formula, space group, case, observed, theory, workfunction [eV]
CoSi, P21/c, "(10-1) surface, no spin", CoSi (P213): work function = 4.87 eV (polycrystal), r2SCAN meta-GGA, 4.7
NbV5In2(112) slab, "P-4m2, #115", -, -, r2SCAN meta-GGA, 4.1